At the r2SCAN+rVV10 level, Ga$_2$PbTe [No. 122] shows an incompressibility of 40 GPa. According to HSE06, Zn4O3S [I-42m] has a calculated bandgap energy of 2.35 eV. According to G0W0 from HSE06 with spin-orbit coupling, arsenopyrite-type RuSbTe has an E$_{inv}$ (G0W0, negative for inverted bands) of 1.22 eV and a G0W0 class margin of 1.22 eV. According to r²SCAN, Ga$_4$SiO$_8$ [No. 12] has a net spin moment of 0.00 μB/atom. At the r²SCAN level, SrP$_3$ [No. 12] shows a shear modulus μ of 30 GPa and a Young's modulus of 74 GPa. At the r²SCAN level, the (211) surface of NbRh4Pt4 [I4/mmm] shows an E$_{surf}$ of 2.48 J/m². At the r²SCAN level, RbLiZn$_3$O$_4$ [No. 8] shows an atomic volume of 12.6 Å^3/atom. According to r²SCAN, SrAs$_2$S$_4$ [No. 1] has an atomic volume of 26.4 Å^3/atom. At the AMSET (on r2SCAN's bands) level, 2H-molybdenum ditelluride (light: 520, lifetime: 1, gap: G0W0, bands: semilocal) shows a μ$_e$ in the photovoltaic cell of 598.6 cm2/V·s and a hole mobility μ$_p$ in the solar cell of 138.8 cm2/V·s. At the derived from r2SCAN and from AFQMC on cohesion (with the RPA's size correction) level, BeCdGe$_2$P$_4$ [No. 82] shows a volumetric cohesive energy from auxiliary-field quantum Monte Carlo of 0.1793 eV/Å³. At the r²SCAN level, Ag3AsS3 [R3c] shows a net spin moment of 0.00 μB/atom. At the r²SCAN level, Ti$_6$Fe$_5$Rh [No. 65] shows a calculated density of 6.92 g/cm^3, a formation energy with respect to competing phases of 10 meV per atom, an E$_{coh}$ of 5.07 eV atom⁻¹ and a density of states at the Fermi level of 0.44 per eV per atom. According to r2SCAN+U, ferroelectric lithium tantalate [No. 161] has an incompressibility of 134 GPa. Measurements on LiTaO3 (R3c) find a bulk modulus of 126.36 GPa (trigonal, 298 K, Hill average of measured adiabatic single-crystal elastic constants). At the G0W0 from r2SCAN level, wolframite-type scandium niobate [No. 13] shows a calculated direct–fundamental quasiparticle gap difference (G₀W₀, electron–hole interaction neglected) of 0.04 eV. At the r²SCAN level, the (100) surface of L12 trinickel aluminide shows an E$_{surf}$ of 2.46 J/m². At the r²SCAN level, the (312) surface of Zr$_4$MnCu [No. 97] shows an E$_{surf}$ of 1.74 J/m². At the r2SCAN+rVV10 level, Sr$_2$TeF$_2$ [No. 139] shows a shear modulus μ of 28 GPa and a Young's modulus of 72 GPa. According to r²SCAN, Y$_2$NiZn$_{16}$ [No. 160] has an atomic volume of 15.2 Å^3/atom. At the r²SCAN level, the (132) surface of ZrTi$_2$Ni [No. 63] (no spin) shows an electron work function of 3.73 eV. At the r²SCAN level, Al$_2$Ge$_2$O$_7$ [No. 15] shows a shear modulus μ of 67 GPa and a Young's modulus of 171 GPa. According to r²SCAN, LaCu [No. 62] has a formation energy per atom of -0.17 eV atom⁻¹. At the the RPA on formation and cohesion (on r2SCAN's orbitals) level, lithium hexafluoroplumbate [No. 162] shows an E$_{coh}$ (RPA) of 3.66 eV atom⁻¹ and a RPA-calculated E$_{form}$ of -2.53 eV atom⁻¹. At the r2SCAN+rVV10 level, TaNiTe$_2$ [No. 53] shows a shear modulus μ of 20 GPa and a Young's modulus of 53 GPa. At the r²SCAN level, Rb$_2$K$_5$O$_2$Br$_3$ [No. 139] shows a shear modulus μ of 10 GPa and a Young's modulus of 25 GPa.